Calculations on Ag2BaSn2 [#139] with r²SCAN+rVV10 yield a net magnetization of 0.00 μB/atom.

With r2SCAN meta-GGA, we obtain for BaMg2P2 [P-3m1] an incompressibility of 55 GPa.

With r²SCAN+rVV10, we obtain for Ga2Ir [#63] (element: Ga) a principal EFG component V_zz at Ga of -10.12 10²¹ V/m², an EFG asymmetry parameter η at Ga of 0.84, a C_Q(⁶⁹Ga) of 41.84 MHz and a zero-field NQR transition frequency of Ga-69 of 23.26 MHz.

Calculations on the (103) surface of Ag2BeSnS4 [I-42m] with r²SCAN+rVV10 yield a γ_surf of 0.66 J m⁻².

With r2SCAN meta-GGA, we obtain for an AuMg2(312) slab [#140] a γ_surf of 0.91 J m⁻².

With r2SCAN meta-GGA, we obtain for HfMoSi [#62] an incompressibility of 197 GPa.

With r2SCAN meta-GGA, we obtain for CaIn3Ni [#62] a phonon-limited resistivity at room temperature along the most conductive direction (r2SCAN, with any spin-orbit correction) of 13.84 μΩ-cm.

With r²SCANh, we obtain for cubic CdO2 [Pa-3] a net magnetization of 0.00 μB/atom.